{"formula": "amorphous In-Ga-Zn-O (In:Ga:Zn = 1:2:1)", "case": "O atom (bonded to 1 In, 2 Ga and 1 Zn; 2.96 Å from the defect) at an O vacancy with one H 3.3 Å away (charge -1; as H on metal; the missing O was bonded to 2 Ga and 1 Zn; the metals nearest to the vacant site are In at 1.5 Å, Ga at 1.8 Å, Zn at 2.1 Å, In at 3.2 Å and Ga at 3.3 Å)", "xc": "r²SCAN", "remark": "such values missed their lab check; a learned potential made the glass; metals trap two of the electrons, and in HSE06 such forms are almost never as stable as charge +1", "¹⁷O C_Q [MHz]": 1.55, "electric-field-gradient (EFG) asymmetry η": 0.56}
{"formula": "stibnite Sb2S3", "sg": "No. 62", "case": "palladium replacing antimony, on the 4c site with 5 S neighbours at a mean 2.70 Å", "xc": "HSE06", "q_max (stable charge states) [e]": 1, "lowest value of q among the stable charge states [e]": -3}
{"formula": "β-Ga2O3", "sg": "No. 12", "case": "titanium–lithium defect pair (Ti_{Ga}–Li_{Ga}), charge 0, spin 1/2, on the Ga site with 4 O at a mean 1.84 Å and the Ga site with 6 O at a mean 2.00 Å, about C1 symmetry, nucleus: O with 2 Ga at 1.89 to 2.01 Å and 1 Li at 1.95 Å, with the most spin", "xc": "HSE06", "¹⁷O isotropic hyperfine coupling constant [MHz]": -59.6, "electron–nuclear dipolar coupling constant T for ¹⁷O (A∥ = A_iso + 2T) [MHz]": -127, "¹⁷O quadrupole coupling constant [MHz]": -12.6, "EFG asymmetry (Vxx − Vyy)/Vzz": 0.52, "local spin population from Voronoi analysis [electrons]": 0.833, "Ns↑ − Ns↓ in the atom's PAW sphere [electrons]": 0.013}
{"formula": "Mg/Mo co-doped tetragonal HfO2 (P42/nmc) with 6.25% Mg and 6.25% Mo on the cation sites", "case": "stress-free, one quasi-random Hf28Mg2Mo2O64 cell", "xc": "r2SCAN+rVV10", "remark": "the tetragonal cell is distorted, and is tetragonal only on average", "effective coordination number (ECN) of Mg": 5.9, "mean bond length around Mg [Å]": 2.150, "effective coordination number (ECN) of Hf": 6.7, "mean bond length around Hf [Å]": 2.132, "effective coordination number (ECN) of Mo": 4.5, "mean bond length around Mo [Å]": 1.839}
{"formula": "the third transition state in the aqueous cleavage of the Si-N bond of Si(NH2)3-NH2 (a cluster model of silicon nitride) by acid hydrolysis with H3O⁺", "case": "6 further explicit waters, etchant at 1 mol/L, associative path; at this point: 2 H transfers", "xc": "B3LYP-D4/C-PCM", "length of the Si–N bond to the leaving group [Å]": 2.073, "imaginary frequency magnitude [1/cm]": 594}
{"formula": "amorphous Ga-Zn oxide (Ga:Zn = 1:2)", "case": "Zn atom (bonded to 4 O at 1.92 to 2.21 Å), defect-free, quenched sample 3", "xc": "r²SCAN", "remark": "such values missed their lab check; a learned potential made the glass", "⁶⁷Zn NQCC (C_Q) [MHz]": 27.8, "electric-field-gradient (EFG) asymmetry η": 0.13}
{"formula": "otherwise clean Si(001)-2×1, with one P atom in the nearest like top site that isn't bonded to the site", "case": "reaction SiH2Cl* → SiHCl* + H* (decomposition of an adsorbed fragment; the group's H moves to a surface Si atom that is three or more bonds from its site, and its Si atom bonds to a surface Si atom that is two bonds from its site) at the two atoms of one dimer (Si-SiH2Cl and Si-Cl), 2.36 nm² cell", "xc": "r2SCAN+rVV10", "remark": "this method missed its lab check on barriers; a bare dimer is flat rather than buckled in some state; a lower path may exist; its electronic state is in doubt; the reference surface relaxed to a lower form", "activation barrier [eV]": 1.00}
{"formula": "4H-SiC", "case": "chlorine–aluminum defect pair (Cl_{C}–Al_{Si}), 4H polytype, charge -1, spin 1/2, on the hexagonal site of C and the quasi-cubic site of Si, about C1 symmetry, nucleus: Cl with 2 Si at 2.17 to 2.47 Å and 1 Al at 2.25 Å, part of the defect, 2.47 Å from the atom with the most spin", "xc": "DD-PBE0 on HSE06 geometries", "remark": "the isotropic part lacks core polarization", "a_iso(³⁵Cl) [MHz]": 39.9, "b(³⁵Cl) (with A∥ = a + 2b) [MHz]": 2.25}